DFT results

optB88-vdW//rev-vdW-DF2 predicts that the decomposition of surface-bound CH₂C(CH)O to surface-bound CH₂C(C)O and hydrogen adatom on Ru(0001) (remark: not checked against measurements) has a ΔE_rxn (species adsorbed separately) of -0.23 eV.